First-principles data

formula & space group & system & method & result \\
\hline
orthorhombic zinc silicon nitride & #33 & shear strain of +4.5% between the [010] and [001] directions & DFT-PBE & mean nearest-neighbour distance 1.827 Å; minimum first-shell distance around N 1.738 Å; longest center-to-vertex distance in the N coordination polyhedron 1.771 Å \\
Zn2AgAl & F-43m & on the lattice of Li2AgAl & DFT-PBE & mean nearest-neighbour distance 2.730 Å; average distance from the Zn site to its 8 nearest neighbors 2.730 Å \\
GaLuO3 & R3 & on the lattice of GaScO3 & DFT-PBEsol & mean nearest-neighbour distance 1.963 Å \\
ScSbI$_6$ & - & atomically thin sheet & DFT-PBEsol & mean nearest-neighbour distance 2.883 Å; z$_{max}$ − z$_{min}$ of the atomic positions 3.380 Å; unit-cell edge length a 7.349 Å; average distance from the Sc site to its 6 nearest neighbors 2.866 Å \\
NiZn$_3$ & #221 & at the lattice parameters of NiPt$_3$ & DFT-PBEsol & mean nearest-neighbour distance 2.704 Å; average distance from the Zn site to its 12 nearest neighbors 2.704 Å \\
Ge$_2$HfTiO$_6$ & #38 & at the lattice parameters of Sn$_2$HfTiO$_6$ & DFT-PBEsol & mean nearest-neighbour distance 1.905 Å; average distance from the Ge site to its 5 nearest neighbors 2.330 Å \\
Al$_7$Te$_{10}$ & #155 & at the lattice parameters of Ga$_7$Te$_{10}$ & DFT-PBE & mean nearest-neighbour distance 2.627 Å; average distance from the Al site to its 4 nearest neighbors 2.666 Å \\
MoMn & Cmmm & +1% uniaxial strain along [100], other dimensions held & DFT-PBEsol & mean nearest-neighbour distance 2.558 Å; minimum first-shell distance around Mn 2.558 Å; longest center-to-vertex distance in the Mn coordination polyhedron 3.101 Å \\
PbSiO$_4$ & #119 & at the lattice parameters of GeSiO$_4$ & DFT-PBEsol & mean nearest-neighbour distance 1.732 Å; average distance from the Pb site to its 6 nearest neighbors 1.979 Å \\
Ge$_8$SSe$_7$ & #6 & shear strain of +2.4% between the [010] and [100] directions & rev-vdW-DF2 & mean nearest-neighbour distance 2.565 Å; minimum first-shell distance around S 2.442 Å; longest center-to-vertex distance in the S coordination polyhedron 2.517 Å \\
cubic cadmium difluoride & - & -3.6% biaxial strain parallel to (001), zero out-of-plane strain & DFT-PBEsol & mean nearest-neighbour distance 2.276 Å; minimum first-shell distance around Cd 2.276 Å; longest center-to-vertex distance in the Cd coordination polyhedron 2.276 Å \\
Ti$_2$Pt$_3$Se$_{10}$ & #164 & +2.4% biaxial strain parallel to (0001), zero out-of-plane strain & PBE+D3(BJ) & mean nearest-neighbour distance 2.558 Å; minimum first-shell distance around Se 2.523 Å; longest center-to-vertex distance in the Se coordination polyhedron 2.619 Å \\
Cu$_6$SeS$_5$ & #156 & shear strain of +3% between the [0001] and [1-100] directions & DFT-PBEsol & mean nearest-neighbour distance 2.211 Å; minimum first-shell distance around S 2.101 Å; longest center-to-vertex distance in the S coordination polyhedron 2.320 Å \\
HfZrMo$_2$N$_4$ & #25 & +2% biaxial strain parallel to (001), zero out-of-plane strain & DFT (r2SCAN) & mean nearest-neighbour distance 2.234 Å; minimum first-shell distance around N 2.214 Å; longest center-to-vertex distance in the N coordination polyhedron 2.287 Å \\
YFeCu & #74 & +2% biaxial strain parallel to (001), zero out-of-plane strain & DFT-PBE & mean nearest-neighbour distance 2.754 Å; minimum first-shell distance around Y 3.041 Å; longest center-to-vertex distance in the Y coordination polyhedron 3.244 Å \\
CaAl$_2$ZrO$_6$ & #123 & at the lattice parameters of PbAl$_2$ZrO$_6$ & DFT-PBEsol & mean nearest-neighbour distance 1.992 Å; average distance from the Ca site to its 12 nearest neighbors 2.727 Å \\
Nb$_4$AsP$_3$ & #5 & +1.5% biaxial strain parallel to (001), zero out-of-plane strain & DFT-PBE & mean nearest-neighbour distance 2.564 Å; minimum first-shell distance around Nb 2.552 Å; longest center-to-vertex distance in the Nb coordination polyhedron 2.625 Å \\
K3NaLi4S4 & P-43m & on the lattice of NaAg3Li4S4 & DFT-PBE & mean nearest-neighbour distance 2.570 Å; average distance from the K site to its 4 nearest neighbors 2.676 Å \\
BaYbPBr & #160 & uniaxial strain ∥ [0001]: -3.6%, transverse dimensions constant & DFT-PBE & mean nearest-neighbour distance 3.012 Å; minimum first-shell distance around Yb 2.884 Å; longest center-to-vertex distance in the Yb coordination polyhedron 3.169 Å \\
Zr$_2$P$_2$ClBr & - & atomically thin sheet, under an in-plane biaxial strain of -1% & DFT-PBEsol & mean nearest-neighbour distance 2.618 Å; z$_{max}$ − z$_{min}$ of the atomic positions 7.452 Å; minimum first-shell distance around Br 2.844 Å; longest center-to-vertex distance in the Br coordination polyhedron 2.844 Å \\
PdFe & #166 & at the lattice parameters of NiFe & DFT-PBE & mean nearest-neighbour distance 2.512 Å; average distance from the Pd site to its 12 nearest neighbors 2.519 Å \\
AgGaSe$_2$ (silver selenogallate) & #122 & at the lattice parameters of AgGaS$_2$ & DFT (r2SCAN) & mean nearest-neighbour distance 2.370 Å; average distance from the Se site to its 4 nearest neighbors 2.416 Å \\
SrCd$_2$Ag & #123 & at the lattice parameters of SrIn$_2$Ag & DFT-PBEsol & mean nearest-neighbour distance 3.069 Å; average distance from the Cd site to its 13 nearest neighbors 3.295 Å \\
GaNbO$_4$ (gallium orthoniobate) & #14 & at the lattice parameters of AlNbO$_4$ & DFT-PBEsol & mean nearest-neighbour distance 1.945 Å; average distance from the Ga site to its 6 nearest neighbors 1.965 Å \\
Mg5CdO6 & Cmmm & on the lattice of Mg5ZnO6 & DFT-PBEsol & mean nearest-neighbour distance 2.059 Å; average distance from the Cd site to its 6 nearest neighbors 2.157 Å \\
Ga$_4$C & #166 & +1% biaxial strain parallel to (0001), zero out-of-plane strain & DFT (r2SCAN) & mean nearest-neighbour distance 2.059 Å; minimum first-shell distance around Ga 2.113 Å; longest center-to-vertex distance in the Ga coordination polyhedron 2.671 Å \\
CdFe$_2$O$_4$ (cadmium iron oxide) & #141 & +2% biaxial strain parallel to (001), zero out-of-plane strain & DFT-PBEsol & mean nearest-neighbour distance 2.046 Å; minimum first-shell distance around Fe 2.023 Å; longest center-to-vertex distance in the Fe coordination polyhedron 2.081 Å \\
NiMo & #123 & at the lattice parameters of NiFe & DFT-PBEsol & mean nearest-neighbour distance 2.482 Å; average distance from the Mo site to its 12 nearest neighbors 2.487 Å \\
GeSb2Se4 & - & sheet, +1.2% biaxial strain in its plane & rev-vdW-DF2 & mean nearest-neighbour distance 2.793 Å; z$_{max}$ − z$_{min}$ of the atomic positions 10.39 Å; minimum first-shell distance around Ge 2.652 Å; longest center-to-vertex distance in the Ge coordination polyhedron 2.652 Å \\
RbN2 & I4/mmm & on the lattice of CsN2 & DFT-PBEsol & mean nearest-neighbour distance 1.787 Å; average distance from the Rb site to its 10 nearest neighbors 3.218 Å \\
Ga2AlAs3 & Cm & on the lattice of Ga2AlP3 & DFT-PBEsol & mean nearest-neighbour distance 2.358 Å; average distance from the As site to its 4 nearest neighbors 2.360 Å \\
CaF2-type nickel disilicide & - & -2.4% biaxial strain parallel to (110), zero out-of-plane strain & DFT (LDA) & mean nearest-neighbour distance 2.269 Å; minimum first-shell distance around Si 2.269 Å; longest center-to-vertex distance in the Si coordination polyhedron 2.290 Å \\